YbIr [Pm-3m] by r²SCAN => N(EF) with SOC 4.16 per eV per atom
Mo4Ta3 [R-3m, no. 166] by r²SCAN => N(EF) with SOC 0.45 per eV per atom